Simulation summary

K4MgP2 (R-3m), temperature: 300 / Boltzmann equation in PET-MAD (on a structure that the potential relaxed and DFT didn't) / mean lattice thermal conductivity at 300 K by the Boltzmann equation in a learned potential 1.00 W/(m K) / lattice thermal conductivity in its best direction at 300 K by the Boltzmann equation in a learned potential 1.10 W/(m K) / lattice thermal conductivity in its worst direction at 300 K by the Boltzmann equation in a learned potential 0.80 W/(m K) / ratio of the best direction's lattice thermal conductivity to the worst's at 300 K by the Boltzmann equation in a learned potential 1.42 / mean lattice thermal conductivity with one isotope of each element at 300 K by the Boltzmann equation in a learned potential 1.00 W/(m K) / mean width of the phonons, as a share of their frequency, at 300 K by the Boltzmann equation in a learned potential 6.3 %